## MgPt$_2$Ga$_2$ in No. 164
r2SCAN+rVV10 results
density: 11.02 g/cm³
cohesive energy: 4.74 eV/atom
states at Fermi level: 0.303 per eV per atom

## Al2RhTa3O6F12 in P-3
r2SCAN+rVV10 results
density: 5.83 g/cm³
energy above competing phases: 84 meV/atom
cohesive energy: 5.94 eV/atom

## PtBe$_3$Al$_2$ in No. 160
r²SCAN results
density: 6.72 g/cm³
energy above competing phases: 244 meV/atom
cohesive energy: 4.29 eV/atom
states at Fermi level: 0.21 per eV per atom

## MgAl$_2$GeN$_4$ in No. 31
r2SCAN+rVV10 results
density: 3.91 g/cm³
energy above competing phases: 5 meV/atom
cohesive energy: 5.30 eV/atom

## Si$_7$N$_9$ in No. 11
r²SCAN results
density: 2.94 g/cm³
energy above competing phases: 76 meV/atom
cohesive energy: 5.92 eV/atom

## TaV$_2$Te$_6$ in No. 12
r2SCAN+rVV10 results
density: 7.17 g/cm³
energy above competing phases: 51 meV/atom
cohesive energy: 4.11 eV/atom
states at Fermi level: 0.33 per eV per atom

## cubic zirconium(III) nitride
r²SCAN results
density: 7.25 g/cm³
energy above competing phases: 16 meV/atom
cohesive energy: 7.18 eV/atom
states at Fermi level: 0.32 per eV per atom
lab value: density 7.35 g/cm³ (theoretical full density), cohesive energy 7.48 eV per atom (NaCl type)

## LaZr6Ni7In3Bi4 in R3
r²SCAN results
density: 8.84 g/cm³
energy above competing phases: 62 meV/atom
cohesive energy: 4.69 eV/atom

## NbGe2 in Pnma
r²SCAN results
density: 7.75 g/cm³
energy above competing phases: 77 meV/atom
cohesive energy: 4.98 eV/atom
states at Fermi level: 0.51 per eV per atom
lab value: NbGe2 (CrSi2 type, P6222): density 8.2 g/cm³ (x-ray density)

## ScTiTaMoC4 in P63mc
r²SCAN results
density: 7.95 g/cm³
energy above competing phases: 70 meV/atom
cohesive energy: 7.25 eV/atom
states at Fermi level: 0.09 per eV per atom

## NaSmRhTaO6 in P21/m
r²SCAN results
density: 7.80 g/cm³
energy above competing phases: 29 meV/atom

## HfBeB in No. 187
r2SCAN+rVV10 results
density: 9.82 g/cm³
energy above competing phases: 9 meV/atom
cohesive energy: 6.29 eV/atom
states at Fermi level: 0.30 per eV per atom

## Au2Sb2TeSe in P-1
r2SCAN+rVV10 results
density: 8.98 g/cm³
energy above competing phases: 10 meV/atom
cohesive energy: 3.17 eV/atom

## Cs$_2$SnTe$_4$ in No. 5
r2SCAN+rVV10 results
density: 4.47 g/cm³
energy above competing phases: 103 meV/atom
cohesive energy: 2.82 eV/atom
lab value: Cs2SnTe4 (orthorhombic): density 5.04 g/cm³ (single crystal, calculated from lattice parameters, X-ray)

## Ac$_2$Cu$_2$O$_5$ in No. 55
r2SCAN+U results
density: 9.06 g/cm³
energy above competing phases: 5 meV/atom

## Ca$_3$YCuSi$_7$ in No. 187
r²SCAN results
density: 3.29 g/cm³
energy above competing phases: 46 meV/atom
cohesive energy: 4.42 eV/atom
states at Fermi level: 0.38 per eV per atom